1T-TaS2, 2D sheet, 3 layers by PBE+D3(BJ) → mean nearest-neighbor separation 2.467 Å, thickness excluding van der Waals radii 14.66 Å, mean interlayer distance 5.783 Å
Ti2Pd3 (space group Cmcm), (001) surface, 6.9 Å film by PBE → mean nearest-neighbor separation 2.598 Å, slab thickness between the outermost nuclei 4.572 Å, minimum interatomic distance 2.572 Å
HfZr4N5 (space group I4/m), (001) surface, 9.1 Å film by PBEsol → mean nearest-neighbor separation 2.198 Å, slab thickness between the outermost nuclei 6.910 Å, minimum interatomic distance 2.122 Å
AuCuAl4 (space group #97), (100)-oriented surface, 6.1 Å film by PBEsol → mean nearest-neighbor separation 2.501 Å, slab thickness between the outermost nuclei 4.543 Å, minimum interatomic distance 2.482 Å
InGaSe2 (space group #186), 2D sheet, 2 layers by PBE+D3(BJ) → mean nearest-neighbor separation 2.572 Å, thickness excluding van der Waals radii 13.34 Å, mean interlayer distance 8.214 Å
TaNbC (space group #156), (11-20)-oriented surface, 4.7 Å film by r2SCAN → mean nearest-neighbor separation 2.099 Å, slab thickness between the outermost nuclei 2.973 Å, minimum interatomic distance 2.065 Å
Sn2GeSe6 (space group #162), 2D sheet, 1 layer by r2SCAN+D3(BJ) → mean nearest-neighbor separation 2.605 Å, thickness excluding van der Waals radii 3.093 Å, lattice parameter along the a axis 6.490 Å
TaMoSe4 (space group #12), 2D sheet, 1 layer by PBE+D3(BJ) → mean nearest-neighbor separation 2.559 Å, thickness excluding van der Waals radii 3.364 Å, lattice parameter along the a axis 3.365 Å, unit-cell parameter b 5.834 Å
CoNiSi4 (space group #166), (11-20)-oriented surface, 5.7 Å film by PBEsol → mean nearest-neighbor separation 2.289 Å, slab thickness between the outermost nuclei 3.828 Å, minimum interatomic distance 2.271 Å
GaAl2As3 (space group #44), (010)-oriented surface, 12.1 Å film by PBEsol → mean nearest-neighbor separation 2.449 Å, slab thickness between the outermost nuclei 10.57 Å, minimum interatomic distance 2.432 Å
CoWP (space group #62), (010)-oriented surface, 5.6 Å film by PBEsol → mean nearest-neighbor separation 2.256 Å, slab thickness between the outermost nuclei 4.137 Å, minimum interatomic distance 2.168 Å
Ga2Al2N3As (space group #8), (010)-oriented surface, 6.8 Å film by PBE → mean nearest-neighbor separation 1.934 Å, slab thickness between the outermost nuclei 6.855 Å, minimum interatomic distance 1.796 Å
Cs2ZrF6 (space group #164), (10-10)-oriented surface, 16.1 Å film by LDA → mean nearest-neighbor separation 2.198 Å, slab thickness between the outermost nuclei 14.02 Å, minimum interatomic distance 1.965 Å
ZrTiO4, (100) film, about 10 Å thick, with S for the outermost O by PBEsol → mean nearest-neighbor separation 1.957 Å, thickness excluding van der Waals radii 10.67 Å, nearest-neighbour separation between a substitutional atom and the host film 2.457 Å
MgZn3O4 (space group #38), (010)-oriented surface, 11.5 Å film by LDA (remark: doubtful: the cell's symmetry or starting geometry may have kept it from a lower structure) → mean nearest-neighbor separation 1.889 Å, slab thickness between the outermost nuclei 10.61 Å, minimum interatomic distance 1.833 Å
ZrTiN2 (space group Pmmn), (010) surface, 8.8 Å film by PBEsol → mean nearest-neighbor separation 2.110 Å, slab thickness between the outermost nuclei 6.734 Å, minimum interatomic distance 2.021 Å
FeCoB2 (space group #38), (010)-oriented surface, 7.2 Å film by PBE → mean nearest-neighbor separation 1.935 Å, slab thickness between the outermost nuclei 5.652 Å, minimum interatomic distance 1.771 Å
InAlN2 (space group #31), (010)-oriented surface, 11.8 Å film by PBE → mean nearest-neighbor separation 1.962 Å, slab thickness between the outermost nuclei 10.63 Å, minimum interatomic distance 1.877 Å
Si5C2Ge3 (space group #44), (100)-oriented surface, 7.0 Å film by PBEsol → mean nearest-neighbor separation 2.067 Å, slab thickness between the outermost nuclei 6.480 Å, minimum interatomic distance 1.814 Å
TiSiO4 (space group #31), (010)-oriented surface, 9.0 Å film by PBE → mean nearest-neighbor separation 1.807 Å, slab thickness between the outermost nuclei 8.517 Å, minimum interatomic distance 1.749 Å
ScGa3C3 (space group #187), (11-20)-oriented surface, 3.4 Å film by r2SCAN → mean nearest-neighbor separation 1.978 Å, slab thickness between the outermost nuclei 2.099 Å, minimum interatomic distance 1.927 Å
W3SSe5, 2D sheet by PBE → mean nearest-neighbor separation 2.503 Å, thickness excluding van der Waals radii 3.422 Å, lattice parameter along the a axis 3.299 Å, unit-cell parameter b 17.12 Å, mean bond length at the W site for 6-fold coordination 2.526 Å
CoAgCu3 (space group Imm2), (010) surface, 5.5 Å film by PBE → mean nearest-neighbor separation 2.546 Å, slab thickness between the outermost nuclei 3.916 Å, minimum interatomic distance 2.499 Å
BeZn2S3 (space group #156), (11-20)-oriented surface, 3.7 Å film by r2SCAN → mean nearest-neighbor separation 2.128 Å, slab thickness between the outermost nuclei 2.316 Å, minimum interatomic distance 2.004 Å